{"formula": "LiNi2Sn", "sg": "Fm-3m, no. 225", "xc": "DFT-r2SCAN", "ħω_p [eV]": 6.5, "Fermi velocity v_F (rms) [×10⁶ m/s]": 0.61, "total DOS at the Fermi level (both spins) [per eV per atom]": 0.57, "electron-phonon coupling strength": 0.36, "transport e-ph coupling strength (λ_tr)": 0.39, "phonon energy at which the cumulative transport electron-phonon coupling reaches half its total [meV]": 9.6}
{"formula": "Al2Ca3Ge2", "sg": "Immm, no. 71", "xc": "DFT-r2SCAN", "ħω_p [eV]": 2.6, "Fermi velocity v_F (rms) [×10⁶ m/s]": 0.52, "total DOS at the Fermi level (both spins) [per eV per atom]": 0.24, "electron-phonon coupling strength": 0.28, "transport e-ph coupling strength (λ_tr)": 0.30, "phonon energy at which the cumulative transport electron-phonon coupling reaches half its total [meV]": 17}
{"formula": "C3Ti4", "sg": "C2/m, no. 12", "xc": "DFT-r2SCAN", "ħω_p [eV]": 3.2, "Fermi velocity v_F (rms) [×10⁶ m/s]": 0.36, "total DOS at the Fermi level (both spins) [per eV per atom]": 0.36, "electron-phonon coupling strength": 0.34, "transport e-ph coupling strength (λ_tr)": 0.34, "phonon energy at which the cumulative transport electron-phonon coupling reaches half its total [meV]": 38}
{"formula": "filled skutterudite Ge12Pt4Sr", "xc": "DFT-r2SCAN", "ħω_p [eV]": 3.5, "Fermi velocity v_F (rms) [×10⁶ m/s]": 0.42, "Allen–Dynes logarithmically averaged phonon energy [meV]": 11, "λ-weighted rms phonon frequency √⟨ω²⟩ [meV]": 16, "λ⟨ω²⟩ [meV²]": 250, "phonon energy ħω where cumulative λ(ω) reaches λ/2 [meV]": 13}
{"formula": "TiCr2", "sg": "Fd-3m", "xc": "DFT-r2SCAN", "ħω_p [eV]": 4.2, "Fermi velocity v_F (rms) [×10⁶ m/s]": 0.44, "Allen–Dynes logarithmically averaged phonon energy [meV]": 28, "λ-weighted rms phonon frequency √⟨ω²⟩ [meV]": 31, "λ⟨ω²⟩ [meV²]": 220, "phonon energy ħω where cumulative λ(ω) reaches λ/2 [meV]": 31}
{"formula": "eta-Ni3Ti", "sg": "P6_3/mmc, no. 194", "xc": "DFT-r2SCAN", "ħω_p [eV]": 2.0, "Fermi velocity v_F (rms) [×10⁶ m/s]": 0.31, "total DOS at the Fermi level (both spins) [per eV per atom]": 0.18, "electron-phonon coupling strength": 0.08, "transport e-ph coupling strength (λ_tr)": 0.09, "phonon energy at which the cumulative transport electron-phonon coupling reaches half its total [meV]": 26}
{"formula": "Cu3In2PdZr2", "sg": "P-4m2, no. 115", "xc": "DFT-r2SCAN", "ħω_p [eV]": 4.0, "Fermi velocity v_F (rms) [×10⁶ m/s]": 0.67, "total DOS at the Fermi level (both spins) [per eV per atom]": 0.23, "electron-phonon coupling strength": 0.23, "transport e-ph coupling strength (λ_tr)": 0.26, "phonon energy at which the cumulative transport electron-phonon coupling reaches half its total [meV]": 11}
{"formula": "Ru7Ta", "sg": "P-6m2, no. 187", "xc": "DFT-r2SCAN", "ħω_p [eV]": 5.9, "Fermi velocity v_F (rms) [×10⁶ m/s]": 0.42, "Allen–Dynes logarithmically averaged phonon energy [meV]": 20, "λ-weighted rms phonon frequency √⟨ω²⟩ [meV]": 21, "λ⟨ω²⟩ [meV²]": 330, "phonon energy ħω where cumulative λ(ω) reaches λ/2 [meV]": 21}
{"formula": "PrTl", "sg": "Pm-3m, no. 221", "xc": "DFT-r2SCAN", "ħω_p [eV]": 3.5, "Fermi velocity v_F (rms) [×10⁶ m/s]": 0.46, "total DOS at the Fermi level (both spins) [per eV per atom]": 0.67, "electron-phonon coupling strength": 0.28, "transport e-ph coupling strength (λ_tr)": 0.42, "phonon energy at which the cumulative transport electron-phonon coupling reaches half its total [meV]": 6.2}
{"formula": "Cu2As", "sg": "P4/nmm", "xc": "DFT-r2SCAN", "a-axis plasma energy [eV]": 6.8, "c-axis plasma frequency [eV]": 5.4}
{"formula": "B6Rh8Sr3", "sg": "Fmmm, no. 69", "xc": "DFT-r2SCAN", "ħω_p [eV]": 3.3, "Fermi velocity v_F (rms) [×10⁶ m/s]": 0.47, "total DOS at the Fermi level (both spins) [per eV per atom]": 0.27, "electron-phonon coupling strength": 0.28, "transport e-ph coupling strength (λ_tr)": 0.26, "phonon energy at which the cumulative transport electron-phonon coupling reaches half its total [meV]": 22}
{"formula": "BaAu", "sg": "Pnma", "xc": "DFT-r2SCAN", "ħω_p [eV]": 2.9, "Fermi velocity v_F (rms) [×10⁶ m/s]": 0.40, "total DOS at the Fermi level (both spins) [per eV per atom]": 0.66, "electron-phonon coupling strength": 0.36, "transport e-ph coupling strength (λ_tr)": 0.35, "phonon energy at which the cumulative transport electron-phonon coupling reaches half its total [meV]": 6.5}